Within TASK on r2SCAN geometries, cubic ZnS (F-43m) with Al on 6.25% of the Zn sites (1.6×10²¹ cm⁻³) (periodic array of neutral dopants, at the undoped r2SCAN lattice, no spin-orbit coupling) (remark: not checked against measurements) is found to have a scattering potential of the dopant for conduction electrons (product of cell volume and r.m.s. matrix element, wave vector change 1.17 Å⁻¹, 1.21 eV from the band edge) of 16 eV Å³.

a regular As-As bond with an added Cl atom near the Al2O3/As-terminated In0.5Ga0.5As(001) interface (top interface Al2O3/In0.5Ga0.5As(001) with As termination, no. 1, 1.2 Å on the In0.5Ga0.5As side) was studied in TASK (remark: one site in one model; the passivant doesn't stay bonded at the defect; includes a wider rearrangement of the stack; the same calculation in HSE06 missed its lab check), where its ε(0/-1) − E_VBM, In0.5Ga0.5As equals 0.04 eV.

Within r2SCAN+rVV10, the band of the torsion of CH3 bonded to three Ru (2 modes per cell) at the reacting site before the step AlMe2* → AlMe* + Me* (earlier: AlMe3 monomer dissociates at its bond to Me) on Ru(0001) (clean) (1.0 nm² supercell) (remark: such values missed their lab check in r2SCAN+rVV10; one Me had left the Al atom beforehand, which the equation doesn't show; other bonds also changed, which the equation doesn't show) is found to have a harmonic vibrational frequency of the band's lowest mode of 477 cm⁻¹ and a max. harmonic freq. in the band of 481 cm⁻¹.

Within HSE06-D3(BJ)//r2SCAN+rVV10, the etch step (*Ge)2(*SiCl)GeCl → the surface without it + GeCl2(g) (GeCl2 leaving, with its neighbour's Cl; once the site has reacted with 1 Cl2) on bare (100) surface of Si0.5Ge0.5, p(2×2) reconstructed with tilted dimers (1.22 nm² supercell) (remark: r2SCAN+rVV10 missed its lab check on desorption; for the first to leave a perfect terrace; one random arrangement of the alloy) is found to have a reaction energy ΔE with the products at infinite separation of 5.08 eV.

A surface Al atom (bonded to 4 O, and to N of the adsorbate; 1.8 Å below the adsorbate-free surface's top heavy atom) beside intact adsorbed Zr(NMe2)4 on a-Al2O3 with OH coverage of 7.2 nm⁻² (adsorbed at an areal density of 0.45/nm²) was studied in r2SCAN ΔSCF on r2SCAN+rVV10 geometries (remark: its lab check passed, but had no case like this; one small patch, and a learned potential made the glass; the surface is metastable, as it has a lower form; its calibration, in a metal, may not carry over; at best metastable, as a reacted form is lower), where its EB(Al 2p3/2) (adsorbate-free surface E_vac = 0, calibrated to one experimental line) equals 79.40 eV.

Within r2SCAN, the 52° (-8 -3 1)/(4 1 1) asymmetric grain boundary in θ-CuAl2 is found to have an areal excess volume of 0.03 angstrom.

The (Ta_Zr + H_i) complex in monoclinic ZrO2 (charge -1, spin 1/2, about C1 symmetry, nucleus: O with 3 Zr at 2.09 to 2.25 Å, 1 H at 2.17 Å and 1 Ta at 2.17 Å, 2.17 Å from the atom with the most spin) was studied in HSE06, where its isotropic ¹⁷O hyperfine constant A_iso equals 3.23 MHz, its ¹⁷O anisotropic hfi parameter (A∥ − a)/2 equals -3.07 MHz, its e²qQ/h for ¹⁷O equals -1.50 MHz, its asymmetry parameter of the electric-field-gradient (EFG) tensor equals 0.66, its spin-up minus spin-down electron count in the atom's Voronoi cell equals 0.031 electrons and its l = 1 component of the spin population in the atom's PAW sphere equals 0.004 electrons.

Within r2SCAN, an O atom (bonded to 3 Ga; 3.43 Å from the defect) at interstitial H (charge -1; as a hydroxyl; nearest metals Ga at 2.5 Å, Ga at 2.8 Å, Ga at 2.8 Å, Ga at 2.8 Å and Zn at 3.2 Å) in amorphous Ga-Zn oxide (Ga:Zn = 5:1) (remark: not checked against measurements; a learned potential made the glass; metals trap two of the electrons; without the cell's charged background, about 0.2 eV higher per unit of positive charge; with the core hole its sign may differ) is found to have an initial-state O 1s core-level shift (CLS) from the mean O binding energy in the defect-free film of -0.14 eV and an O 1s binding energy shift in the initial-state approximation, relative to the same atom without the defect of -0.65 eV.

The (Sn_Si + F_i) complex in Si-I (net magnetization 1 μB (q = 0), 0 μB (q = -1), metastable geometry for q = 0) was studied in HSE06 (remark: one charge is never the lowest (negative U)), where its ΔQ in the one-dimensional configuration coordinate diagram (0/-1) equals 1.56 amu^½ Å and its maximum atomic displacement between charge states 0 and -1 equals 0.11 angstrom.

the gas-phase reaction MoO2(acac)2 + C6H5OH → MoO2(OC6H5)(acac) + Hacac (second reactant: a molecular model of a phenolic hydroxyl; surface modeled: an oxidised carbon mask, or a resist; Hacac: acetylacetone (enol), acac: acetylacetonate) was studied in ωB97M-V on a saddle from the learned potential OrbMol-v2 (remark: not checked against measurements; DFT didn't confirm this saddle), where its relative electronic energy ΔE of the singlet TS (separated reactants as zero) equals -8.7 kJ/mol.

Within r2SCAN+rVV10, initially bare tetragonal SrTiO3(001), SrO-ended, after replacing 2.5 O per nm² by S (surface unit cell of 1.21 nm²) is found to have a mean QTAIM (Bader) atomic charge in the starting surface, surface Ti subsequently bonded to 1 added S of 2.32 e, a post-modification mean Bader charge of surface Ti bound to 1 added S of 2.27 e, a mean interatomic distance, prior to modification, along the Ti–O back bonds that stay intact, for surface Ti binding 1 added S of 1.957 angstrom and a mean interatomic distance along intact Ti–O back bonds in the modified surface, for surface Ti binding 1 added S of 1.915 angstrom.

Within optB88-vdW//rev-vdW-DF2, the reaction Ir(EtCp)(cod)* + O* → Ir(EtCp)* + cyclo[CH(O)CH2CH2CHCHCH2CH2CH]* on Ir(211) precovered with 7.7 O per nm² (1.82 nm² cell, cod: 1,5-cyclooctadiene) (remark: the same calculation in rev-vdW-DF2 missed its lab check on clean surfaces' barriers; the path may rise further; only an estimate, as no saddle converged; further bonds break past the saddle) is found to have an ETS − EIS, with the reactants adsorbed separately as the initial state of 2.94 eV.

A Nb_Y center in Al3YN4 [Cm] (alloy with ordered site occupancies) was studied in r2SCAN with HSE06 band edges, where its q_max (stable charge states) equals 2 e and its lowest value of q among the stable charge states equals 0.00 e.

The 12 Zn atoms in In-Ga-Zn oxide (amorphous, 2:3:1 metal atomic ratio) (defect-free, melt-quenched sample 5) was studied in r2SCAN with semicore states (remark: such values missed their lab check; a learned potential made the glass), where its mean absolute C_Q(⁶⁷Zn) (all sites) equals 21.9 MHz, its magnitude of the ⁶⁷Zn quadrupole coupling constant C_Q averaged over the 8 atoms with 4 O nearest neighbors equals 24.4 MHz and its magnitude of the ⁶⁷Zn quadrupole coupling constant C_Q averaged over the 4 atoms with 5 O nearest neighbors equals 16.8 MHz.

An ordered monolayer of the alkene C20H40 (Ge-H* + R-CH=CH2 → Ge-CH2CH2R*, R = octadecyl) on Ge(111) surface whose outermost atoms are each bonded to one terminal H (4.81 molecules per square nanometre, with 2 in the computational cell) was studied in optB88-vdW on rev-vdW-DF2 geometries (remark: not checked against measurements), where its SAM formation energy per molecule vs the unfunctionalized surface and gas-phase precursor (negative if exothermic) equals -3.51 eV.

Within r2SCAN, an O atom (bonded to 3 Ga; 3.73 Å from the defect) at interstitial H (charge -1; as a hydroxyl; nearest metals Ga at 2.5 Å, Ga at 2.5 Å, Ga at 2.6 Å, Ga at 3.0 Å and Ga at 3.1 Å) in a-GaZnO (Ga:Zn = 2:1) (remark: such values missed their lab check; a learned potential made the glass; metals trap two of the electrons; includes a lasting rearrangement of the glass) is found to have a nuclear quadrupole coupling constant C_Q of ¹⁷O of 5.35 MHz and an EFG tensor asymmetry of 0.24.